DFT results

formula	symmetry	system	theory	remark	result
4H-SiC	-	fluorine-titanium pair (F(C)–Ti(Si))	r²SCAN	-	lowest calculated energy vs. the NN pair (charge +3, separation 3.61 Å) 0.68 eV
diamond cubic Si	Fd-3m	Sn on Si's site next to Te on Si's site	r²SCAN	-	lowest calculated energy vs. the NN pair (charge +2, separation 3.85 Å) 0.21 eV; lowest calculated energy vs. the NN pair (charge +2, separation 4.52 Å) 0.18 eV; lowest calculated energy vs. the NN pair (charge +2, separation 5.45 Å) 0.20 eV
InGaZnO4	P2/m	Si on Ga's site next to Sn on Ga's site, an ordered alloy	r²SCAN	-	lowest calculated energy vs. the NN pair (charge +2, separation 4.51 Å) -0.08 eV; lowest calculated energy vs. the NN pair (charge +2, separation 4.61 Å) -0.06 eV
w-AlN	-	carbon-scandium pair (C(N)–Sc(Al))	r²SCAN	-	lowest calculated energy vs. the NN pair (charge -1, separation 3.08 Å) -0.52 eV; lowest calculated energy vs. the NN pair (charge -1, separation 3.64 Å) -0.15 eV; lowest calculated energy vs. the NN pair (charge -1, separation 4.37 Å) -0.04 eV
β-Si3N4	-	aluminum-magnesium pair (Al(Si)–Mg(Si))	r²SCAN	-	lowest calculated energy vs. the NN pair (charge -3, separation 3.89 Å) -0.67 eV
beta-Ga2O3	-	nitrogen-silicon pair (N(O)–Si(Ga))	r²SCAN	-	lowest calculated energy vs. the NN pair (charge 0, separation 3.4 Å) 0.07 eV; lowest calculated energy vs. the NN pair (charge 0, separation 3.57 Å) 0.12 eV; lowest calculated energy vs. the NN pair (charge 0, separation 4.23 Å) 0.05 eV; lowest calculated energy vs. the NN pair (charge 0, separation 4.34 Å) 0.01 eV; lowest calculated energy vs. the NN pair (charge 0, separation 4.41 Å) 0.12 eV
α-Al2O3	R-3c	La on Al's site next to Mg on Al's site	r²SCAN	-	lowest calculated energy vs. the NN pair (charge -1, separation 3.85 Å) -0.13 eV
wurtzite BeO	P63mc	Li on Be's site next to a vacancy of Be	r²SCAN	Li_Be–v_Be can rearrange into a lower defect	lowest calculated energy vs. the NN pair (charge -3, separation 3.8 Å) -0.22 eV